DFT results

Compound	Space group	System	Functional	Remark	Result
monoclinic As2Se3	P21/c, #14	under uniaxial strain of -3% in the [001] direction	MACE-MPA-0+D3(BJ) (machine-learned potential)	doubtful: it relaxed to a cell whose proportions differ from the given one's by over 8%	strain energy 4.737 meV per atom; σ_uniaxial (tensile > 0) -1.923 GPa
Al2 As2 Ga1 P1	P3m1, #156	biaxially strained by +1.2% in the (0001) plane	GFN1-xTB (tight binding)	-	strain energy 2.531 meV per atom; average of the two in-plane principal stresses (tension taken as positive) 1.512 GPa
MgTe	F-43m	-1% uniaxial strain along [110]	AM05	-	strain energy 0.376 meV per atom; σ_uniaxial (tensile > 0) -0.348 GPa
Zr2SnS2Se4	P3m1	+2.4% uniaxial strain along [11-20]	rVV10	-	strain energy 4.298 meV per atom; σ_uniaxial (tensile > 0) 2.224 GPa
Mg3 O4 Zn1	P-6m2, #187	biaxially strained by +0.75% in the (0001) plane	LAK	-	strain energy 0.872 meV per atom; average of the two in-plane principal stresses (tension taken as positive) 1.885 GPa
rock-salt TaC	Fm-3m, #225	biaxially strained by -1.6% in the (110) plane	rev-vdW-DF2	doubtful	strain energy 11.79 meV per atom
Ba2 Bi1 La1 O6	C2/m, #12	under uniaxial strain of -3% in the [010] direction	PBEsol	-	strain energy 6.238 meV per atom; σ_uniaxial (tensile > 0) -3.994 GPa
Al3 In1 N4	P3m1, #156	+2.4% (0001) biaxial strain, out-of-plane dimension fixed	WC	-	strain energy 17.13 meV per atom; average of the two in-plane principal stresses (tension taken as positive) 9.186 GPa
Ag1 Al2 Cu1 O4	P-6m2, #187	biaxially strained by -3.6% in the (0001) plane	LDA+U	-	strain energy 34.92 meV per atom; average of the two in-plane principal stresses (tension taken as positive) -16.56 GPa
3R-MoS2	R3m	-0.8% biaxial strain in the (0001) plane	r²SCAN+D3(BJ)	-	strain energy 2.271 meV per atom; average of the two in-plane principal stresses (tension taken as positive) -2.398 GPa
Al1 Nb1 O4	P2/c, #13	biaxially strained by +2% in the (100) plane	PBEsol	-	strain energy 7.147 meV per atom; average of the two in-plane principal stresses (tension taken as positive) 5.753 GPa
Ca1 Mn2 P2	P-3m1, #164	under uniaxial strain of -0.75% in the [0001] direction	TPSS	doubtful	strain energy 0.489 meV per atom; σ_uniaxial (tensile > 0) -1.124 GPa
CsRbPb2STe2	Cm	+1.8% shear strain between [001] and [010]	r2SCAN	-	strain energy 0.301 meV per atom; tangential stress 0.123 GPa
rhombohedral GeTe	-	[0001], [1-100] shear strain component = +1.5%	AM05	-	strain energy 0.676 meV per atom; tangential stress 0.555 GPa
greenockite (CdS)	-	under uniaxial strain of +2% in the [11-20] direction	vdW-DF-C09	-	strain energy 1.254 meV per atom; σ_uniaxial (tensile > 0) 0.805 GPa
S4 Te1 Zn5	P3m1, #156	under uniaxial strain of -2% in the [1-100] direction	Stillinger-Weber (force field)	-	strain energy 3.345 meV per atom; σ_uniaxial (tensile > 0) -2.401 GPa
B3 BeSe	-	biaxially strained by -0.5% in the (001) plane	r2SCAN	-	strain energy 0.397 meV per atom; average of the two in-plane principal stresses (tension taken as positive) -0.746 GPa
Al1 N2 Sc1	P-4m2, #115	biaxially strained by -1% in the (110) plane	PBEsol	-	strain energy 1.293 meV per atom; average of the two in-plane principal stresses (tension taken as positive) -1.646 GPa
As4 Be1 Cd1 Si2	I-4, #82	under uniaxial strain of -1.5% in the [001] direction	PBEsol	-	strain energy 1.126 meV per atom; σ_uniaxial (tensile > 0) -1.119 GPa
powellite (CaMoO4)	-	biaxially strained by +3% in the (110) plane	r2SCAN	-	strain energy 9.983 meV per atom; average of the two in-plane principal stresses (tension taken as positive) 3.940 GPa
B4 ZnO	-	biaxially strained by -0.8% in the (11-20) plane	Tersoff (force field)	-	strain energy 0.648 meV per atom; average of the two in-plane principal stresses (tension taken as positive) -0.816 GPa
As2 Mg1 O6	P-31m, #162	-2.4% strain along [11-20], no Poisson relaxation	PBEsol	doubtful: two programs disagree under PBEsol	strain energy 6.617 meV per atom
rhombohedral Al4C3	R-3m, #166	under uniaxial strain of -1.5% in the [1-100] direction	LDA	-	strain energy 2.418 meV per atom; σ_uniaxial (tensile > 0) -4.498 GPa
Ba2CuAgCd2S5	Cm	+2.25% biaxial strain in the (001) plane, other dimensions held	MACE-MPA-0+D3(BJ) (machine-learned potential)	-	strain energy 8.198 meV per atom; average of the two in-plane principal stresses (tension taken as positive) 2.358 GPa
Si	C2/m	+2% uniaxial strain along [100], other dimensions held	PET-OMat-S (machine-learned potential)	-	strain energy 3.575 meV per atom; σ_uniaxial (tensile > 0) 2.676 GPa
C5 Si3 Ta2	P3m1, #156	under uniaxial strain of -0.75% in the [0001] direction	SevenNet-l3i5 (machine-learned potential)	-	strain energy 0.642 meV per atom; σ_uniaxial (tensile > 0) -2.299 GPa
chalcopyrite CuAlS2	-	biaxially strained by -3% in the (110) plane	PET-OMAD-S (machine-learned potential)	-	strain energy 15.11 meV per atom; average of the two in-plane principal stresses (tension taken as positive) -4.481 GPa
As1 Ca1 Cd1 H1	P63mc, #186	under uniaxial strain of +1.5% in the [11-20] direction	MACE-MPA-0 (machine-learned potential)	-	strain energy 0.968 meV per atom; σ_uniaxial (tensile > 0) 1.008 GPa
Ag1 Sb1 Sn1	F-43m, #216	under uniaxial strain of +0.75% in the [001] direction	HSE06	-	strain energy 0.236 meV per atom; σ_uniaxial (tensile > 0) 0.384 GPa
S1 Se1 Te2 Zn4	Cm, #8	under uniaxial strain of -3% in the [010] direction	LDA	-	strain energy 5.657 meV per atom; σ_uniaxial (tensile > 0) -2.576 GPa
C1 Ge1 Si10	P3m1, #156	biaxially strained by +0.75% in the (11-20) plane	MACE-MPA-0 (machine-learned potential)	-	strain energy 1.095 meV per atom; average of the two in-plane principal stresses (tension taken as positive) 1.219 GPa
Cs1 K1 Na1 Sb1	P-3m1, #164	under uniaxial strain of -4.5% in the [11-20] direction	PBEsol	-	strain energy 6.693 meV per atom; σ_uniaxial (tensile > 0) -1.208 GPa